{"compound": "Ag-Ga-Al compound AgGa4Al7", "space_group": "P-3m1, no. 164", "method": "r2SCAN", "L* (CIELAB colour)": 96, "CIELAB a*": 0.00, "b*": 0.00, "metric chroma C*_ab": 0.00}